Simulation summary

Experimentally, undoped GaAs0.5Sb0.5 (alloy, F-43m) has a band gap of 0.81 eV. When a cadmium substitutional on gallium (site 8 of 8) in Ga2AsSb (Cm, monoclinic) (substituted fraction x = 1/24) is calculated with HSE06, the calculated maximum bandgap in the neighbourhood of the Fermi energy is 0.428 eV and the calculated E_LUMO − E_HOMO is 0.000 eV. When an antimony substitutional on nickel in LiNbO3-type nickel(II) titanate (substituted fraction x = 1/8) is calculated with HSE06 (remark: not the ground state), the calculated maximum bandgap in the neighbourhood of the Fermi energy is 2.163 eV, the calculated E_LUMO − E_HOMO is 0.000 eV, the net spin magnetisation per cell is 13 μB and the largest on-site spin moment is 1.733 μB. Measurements on undoped HfS3 (ZrSe3 type, P21/m) find an optical gap of 1.95 eV (diffuse reflectance spectroscopy). We ran HSE06 on a molybdenum substitutional on hafnium in HfS3 (hafnium trisulfide) (P21/m, monoclinic) (substituted fraction x = 1/8) and found that its calculated maximum bandgap in the neighbourhood of the Fermi energy is 1.347 eV and its calculated E_LUMO − E_HOMO is 1.347 eV. Experimentally, undoped ZnO (zinc blende, F-43m) has a band gap of 3.27 eV. When a tantalum substitutional on zinc in zinc blende ZnO (substituted fraction x = 1/16) is calculated with HSE06, the calculated maximum bandgap in the neighbourhood of the Fermi energy is 1.834 eV and the calculated E_LUMO − E_HOMO is 0.000 eV.